Computed values

According to r2SCAN+rVV10, a surface O atom (bonded to 2 H and Zn; donating 2 H bonds to O; 0.7 Å above the adsorbate-free surface's top heavy atom) beside intact adsorbed Mo(CO)6 on hydroxylated (0001) slab of wurtzite ZnO (bridging OH: 5.6 nm⁻²) (0.92 nm⁻² coverage) (remark: the slab has an unscreened polarization field; a bond of the surface opens) has a d_min(O–H) of 0.98 Å, a longest O–H bond of 1.00 Å, an O–Zn bond length of 2.02 Å and a minimum d(H···A) for hydrogen bonds donated to O of 1.69 Å.
According to r2SCAN+rVV10, a surface O atom (bonded to 2 H and Hf; donating an H bond to O; 0.2 Å below the adsorbate-free surface's top heavy atom) beside intact adsorbed MoO2Cl2 on hydroxylated monoclinic HfO2(-111), with 2.3 terminal OH, 2.3 bridging OH and 2.3 H2O per nm² (coverage 0.76 per nm²) (remark: a bond of the surface opens) has a d_min(O–H) of 0.96 Å, a longest O–H bond of 1.01 Å, an O–Hf bond length of 2.24 Å and a hydrogen-bond distance from the donated H to the O acceptor of 1.59 Å.